{"compound": "rhombohedral Hf1 N4 Th1 Zr2", "space_group": "R3m, rhombohedral", "method": "r2SCAN+rVV10", "density ρ [g/cm3]": 10.40, "signed distance to the hull of all other phases (positive above) [meV atom⁻¹]": 38, "cohesive energy E_c [eV per atom]": 7.48, "density of states at the Fermi energy [per eV per atom]": 0.29}
{"compound": "NaAuS2", "space_group": "C2/m", "method": "r2SCAN+rVV10", "density ρ [g/cm3]": 5.32, "signed distance to the hull of all other phases (positive above) [meV atom⁻¹]": 34, "cohesive energy E_c [eV per atom]": 3.35}
{"compound": "monoclinic S2 Se1 Ta1", "space_group": "P21/m, monoclinic", "method": "vdW-DF3-opt2", "density ρ [g/cm3]": 6.81, "signed distance to the hull of all other phases (positive above) [meV atom⁻¹]": 28, "density of states at the Fermi energy [per eV per atom]": 0.08}
{"compound": "hexagonal scandium monosulfide (ScS)", "space_group": "P-6m2, hexagonal", "method": "DFT-r2SCAN", "density ρ [g/cm3]": 3.51, "signed distance to the hull of all other phases (positive above) [meV atom⁻¹]": 109, "cohesive energy E_c [eV per atom]": 5.51, "density of states at the Fermi energy [per eV per atom]": 0.28, "experimental value": "ScS (NaCl type, Fm-3m): density = 3.66 g/cm³ (298 K)"}
{"compound": "tetragonal Ba2 N2 Ni1 Pt1", "space_group": "P42/mnm, tetragonal", "method": "DFT-r2SCAN", "density ρ [g/cm3]": 7.81, "cohesive energy E_c [eV per atom]": 4.66, "density of states at the Fermi energy [per eV per atom]": 0.354}
{"compound": "hexagonal Rh1 Sn1", "space_group": "P-62m, hexagonal", "system": "spin-paired calculation", "method": "DFT-r2SCAN", "density ρ [g/cm3]": 9.45, "cohesive energy E_c [eV per atom]": 4.84, "density of states at the Fermi energy [per eV per atom]": 0.22}
{"compound": "ZnTiWO6", "space_group": "R3", "method": "DFT-r2SCAN", "density ρ [g/cm3]": 6.33, "signed distance to the hull of all other phases (positive above) [meV atom⁻¹]": 86, "cohesive energy E_c [eV per atom]": 5.91}
{"compound": "Na2CaSbH", "space_group": "P4/mmm", "method": "r2SCAN+rVV10", "density ρ [g/cm3]": 3.25, "signed distance to the hull of all other phases (positive above) [meV atom⁻¹]": 13, "cohesive energy E_c [eV per atom]": 2.64}
{"compound": "PaGeSb", "space_group": "P4/nmm", "method": "DFT-r2SCAN", "density ρ [g/cm3]": 9.50, "signed distance to the hull of all other phases (positive above) [meV atom⁻¹]": 42, "cohesive energy E_c [eV per atom]": 4.78, "density of states at the Fermi energy [per eV per atom]": 0.53}
{"compound": "ZnIn2Te4", "space_group": "I-42m", "method": "DFT-r2SCAN", "density ρ [g/cm3]": 5.54, "signed distance to the hull of all other phases (positive above) [meV atom⁻¹]": -21, "cohesive energy E_c [eV per atom]": 2.70, "experimental value": "ZnIn2Te4 (defect chalcopyrite, I-4): density = 5.83 g/cm³"}
{"compound": "PtInAl", "space_group": "P4/mmm", "method": "DFT-r2SCAN", "density ρ [g/cm3]": 9.58, "signed distance to the hull of all other phases (positive above) [meV atom⁻¹]": 34, "cohesive energy E_c [eV per atom]": 4.66, "density of states at the Fermi energy [per eV per atom]": 0.37}
{"compound": "rhombohedral La2 S1", "space_group": "R-3m, rhombohedral", "method": "DFT-r2SCAN", "density ρ [g/cm3]": 5.22, "density of states at the Fermi energy [per eV per atom]": 0.855}